## (101)-oriented alpha-cristobalite SiO₂ with 4.9 Q3 Si-OH surface sites per nm², band of the bend of CH bonded to two C and Hf (the 2nd highest in wavenumber of 5 such; 2 modes per cell) at the reacting site after the step O-Hf(C5H5)2Cl* + H2O → O-Hf(C5H5)2(OH)* + HCl (earlier: HfCp2Cl2 binds at O-H and loses Cl as HCl), simulation cell of 1.6 nm²
DFT-PBEsol results
remark: not checked against measurements; another conformer than in r2SCAN+rVV10; the product may have lower forms; rough, from few k-points
infrared intensity (per cell, summed over both in-plane directions): 1.1 km/mol